G0W0@r2SCAN + r2SCAN relaxation energies run on B-tantalum pentoxide, Ta-site Be (remark: the host's gap is unsure; the carriers probably lie mostly on the host's atoms; not converged with the cell's size; not checked against measurements) finished: (+2/+1) defect level above the top of the valence band = 0.83 eV
HISS run on 4H-silicon carbide, C self-interstitial paired with C-site S, k-type C site, M = 1 μB (q = +3), M = 0 μB (q = +2), metastable structure at q = +2 (remark: the pair isn't bound at some charges; this method missed its lab check) finished: (+3/+2) defect level above the top of the valence band = 1.02 eV, (+3/+2) defect level below the bottom of the conduction band = 2.66 eV
HSE run on C [Fd-3m], O on C's site next to S on C's site, in its lowest form at each charge finished: (+2/+1) defect level above the top of the valence band = 1.29 eV, linear pressure coefficient of ε(+2/+1) − E_VBM = 8 meV/GPa, pressure derivative of the (+2/+1) level depth below the conduction-band minimum = -3 meV/GPa
DD-PBE0 on r2SCAN geometries run on extra Co atom in amorphous phosphosilicate with eight Si per P, mean of per-cell minimum-energy sites (remark: not checked against measurements; the glass is a bond-switching model; charge or spin leaves the guest in some cells; an electronic state is unsure) finished: (+3/+2) defect level above the top of the valence band = 0.37 eV
DD-RSH-CAM run on tetragonal barium titanate [P4mm], O-site Si, 1b site, CN = 2 (Ti), d_avg = 2.05 Å (remark: the perfect host is probably unstable at 0 K; a charge may not be stable) finished: (+4/+2) defect level above the top of the valence band = 3.61 eV, (+4/+2) defect level below the bottom of the conduction band = 0.70 eV
DD-r2SCAN run on wurtzite AlN [P63mc], Hf on Al's site next to Hf on Al's site, in its lowest form at each charge (remark: the spin is unsure; not checked against measurements) finished: acceptor ionization energy (0/-1) = 5.63 eV, linear pressure coefficient of ε(0/-1) − E_VBM = 17 meV/GPa, pressure derivative of the (0/-1) level depth below the conduction-band minimum = 27 meV/GPa
r2SCAN with HSE06 band edges run on Dy2O3 [Ia-3], Pd on Dy's site, on the 8a site with 6 O neighbours at a mean 2.28 Å (remark: less sure for a partly filled d or f shell; the host's gap may be too narrow) finished: (+1/0) defect level above the top of the valence band = 2.39 eV, donor ionization energy (+1/0) = 3.06 eV, acceptor ionization energy (0/-1) = 2.67 eV, (0/-1) defect level below the bottom of the conduction band = 2.78 eV
rev-vdW-DF2 run on vacancy of Mo beside O on Te's site in free-standing monolayer 2H-MoTe2 (remark: such values missed their lab check) finished: (+1/0) defect level above the top of the valence band = -0.04 eV, donor ionization energy (+1/0) = 1.14 eV, defect level ε(+1/0) with respect to the vacuum level = -5.12 eV, acceptor ionization energy (0/-1) = 0.72 eV, (0/-1) defect level below the bottom of the conduction band = 0.39 eV, defect level ε(0/-1) with respect to the vacuum level = -4.36 eV
PBEsol on r2SCAN geometries run on an extra Ti atom in organosilicate glass (SiCOH) with two methyl groups to three Si, mean over cells' lowest sites (remark: not checked against measurements; the glass is a bond-switching model; this method may prefer other sites) finished: (+1/0) defect level above the top of the valence band = 3.67 eV
DD-r2SCAN run on calcium fluoride [Fm-3m], F vacancy defect paired with Ca-site Y, global-minimum configuration found for each charge state (remark: not checked against measurements) finished: acceptor ionization energy (0/-1) = 11.63 eV, linear pressure coefficient of ε(0/-1) − E_VBM = 38 meV/GPa, pressure derivative of the (0/-1) level depth below the conduction-band minimum = 33 meV/GPa
HISS run on gallium nitride, Ga vacancy defect paired with Ga-site In, M_tot = 1 μ_B at q = -2, M_tot = 0 μ_B at q = -3 (remark: this method missed its lab check) finished: (-2/-3) defect level above the top of the valence band = 2.68 eV, (-2/-3) defect level below the bottom of the conduction band = 1.38 eV
HSE run on β-gallium oxide, O-site P, O sublattice position coordinated by 3 Ga atoms, mean separation 1.87 Å, total spin magnetization 1 μB (charge state +2), 0 μB (charge state +1), metastable state of the +2 defect (remark: one charge is never the lowest (negative U)) finished: (+2/+1) defect level above the top of the valence band = 1.07 eV, (+2/+1) defect level below the bottom of the conduction band = 3.14 eV
HSE run on YAG (YAG) [Ia-3d], Y-site Rh (remark: less sure for a partly filled d or f shell; the host's gap may be too narrow) finished: (-1/-2) defect level above the top of the valence band = 4.56 eV, (-1/-2) defect level below the bottom of the conduction band = 1.73 eV
DD-r2SCAN run on zircon-type hafnium silicate, Hf-site Ti paired with Si-site P, global-minimum configuration found for each charge state (remark: not checked against measurements) finished: acceptor ionization energy (0/-1) = 6.61 eV, linear pressure coefficient of ε(0/-1) − E_VBM = 42 meV/GPa, pressure derivative of the (0/-1) level depth below the conduction-band minimum = -18 meV/GPa
r2SCAN with HSE06 band edges run on MgZn7Se8 (magnesium zinc selenide) [F-43m], Se-site Bi, ordered alloy, 16e site, CN = 4 (Zn), mean bond 2.47 Å (remark: spin-orbit coupling matters here, and is left out; a charge may not be stable; the host's gap may be too narrow; this method missed its lab check) finished: (+2/+1) defect level above the top of the valence band = 0.26 eV, (+2/+1) defect level below the bottom of the conduction band = 2.24 eV
DD-RSH-CAM run on MgZnSe2 (magnesium zinc selenide) [P-4m2], Mg-site Mo, alloy with ordered site occupancies (remark: less sure for a partly filled d or f shell) finished: (+2/+1) defect level above the top of the valence band = 1.27 eV, (+2/+1) defect level below the bottom of the conduction band = 2.48 eV, (+1/0) defect level above the top of the valence band = 2.05 eV, donor ionization energy (+1/0) = 1.70 eV, acceptor ionization energy (0/-1) = 3.17 eV, (0/-1) defect level below the bottom of the conduction band = 0.58 eV
G0W0@r2SCAN + r2SCAN relaxation energies run on silicon carbodiimide nitride [Aea2], Si-site Pd (remark: less sure for a partly filled d or f shell; a charge may not be stable; an unsure finite-size correction; the carriers may be the host's own; the host's gap may be too narrow; not converged with the cell's size; not checked against measurements) finished: (-3/-4) defect level above the top of the valence band = 6.45 eV
HSE run on interstitial B inside the layer in free-standing monolayer InSe (remark: the same atoms are lower as another defect; such values missed their lab check) finished: (+1/0) defect level above the top of the valence band = 1.39 eV, donor ionization energy (+1/0) = 0.88 eV, defect level ε(+1/0) with respect to the vacuum level = -5.05 eV, acceptor ionization energy (0/-1) = 1.74 eV, (0/-1) defect level below the bottom of the conduction band = 0.52 eV, defect level ε(0/-1) with respect to the vacuum level = -4.69 eV
HSE run on zinc-blende SiGe [F-43m], Sn on Ge's site next to a vacancy of Si, an ordered alloy, in its lowest form at each charge (remark: not checked against measurements) finished: (-1/-2) defect level above the top of the valence band = 0.66 eV, linear pressure coefficient of ε(-1/-2) − E_VBM = -6 meV/GPa, pressure derivative of the (-1/-2) level depth below the conduction-band minimum = -11 meV/GPa
HSE run on monoclinic hafnium oxide, Hf-site La paired with O-site C, O sublattice position coordinated by 4 Hf atoms, mean separation 2.20 Å, total spin magnetization 0 μB (charge state -1), 1 μB (charge state -2), metastable state of the -2 defect finished: (-1/-2) defect level above the top of the valence band = 3.94 eV, (-1/-2) defect level below the bottom of the conduction band = 1.78 eV
DD-RSH-CAM run on B-niobium pentoxide, Nb-site Fe (remark: a charge may not be stable; less sure for a partly filled d or f shell; this method missed its lab check) finished: (-1/-2) defect level above the top of the valence band = 2.01 eV, (-1/-2) defect level below the bottom of the conduction band = 2.80 eV
DD-RSH-CAM run on Ge4Se3S [P-1], Se-site I, chemically ordered alloy, 2i site, 3 Ge neighbors, mean bond length 2.57 Å (remark: a charge may not be stable; this method missed its lab check) finished: (+1/-1) defect level above the top of the valence band = 1.31 eV, (+1/-1) defect level below the bottom of the conduction band = 0.11 eV
HSE06 on r2SCAN geometries run on an extra Co atom in amorphous SiOₓ with x = 1.5, mean over cells' lowest sites (remark: not checked against measurements; the glass is a bond-switching model; this method may prefer other sites) finished: (+2/+1) defect level above the top of the valence band = 0.09 eV, (+1/0) defect level above the top of the valence band = 1.69 eV
DD-r2SCAN run on monoclinic ZrO2 [P21/c], Nb on Zr's site next to Sr on Zr's site, in its lowest form at each charge (remark: the pair may not be bound; not checked against measurements) finished: (-2/-3) defect level above the top of the valence band = 5.26 eV, linear pressure coefficient of ε(-2/-3) − E_VBM = 39 meV/GPa, pressure derivative of the (-2/-3) level depth below the conduction-band minimum = -37 meV/GPa